Calculated properties

PMe3 adsorbed on α-cristobalite SiO2(101) with 4.9 single silanols per nm², 0.61 intact molecules per nm² | RPBE-D3//r²SCAN+rVV10 (remark: the same calculation in r2SCAN+rVV10 missed its lab check) | adsorption energy (negative if bound) -0.64 eV